Computed values

- a-InGaZnO4 at a low density of 5.24 g/cm³, O atom (bonded to 2 In and 1 Ga; 2.86 Å from the defect) at an O vacancy holding one H (charge +1; as H on metal; the missing O was bonded to 2 In and 1 Ga; nearest metals In at 2.0 Å, Ga at 2.0 Å, In at 2.1 Å, Ga at 3.0 Å and In at 3.5 Å): r²SCAN (remark: not checked against measurements; a learned potential made the glass; without the cell's charged background, about 0.2 eV higher per unit of positive charge; with the core hole its sign may differ) O 1s binding energy shift in the initial-state approximation, relative to the O mean in the pristine film 0.51 eV, defect-induced initial-state shift in the O 1s binding energy of the same atom 0.05 eV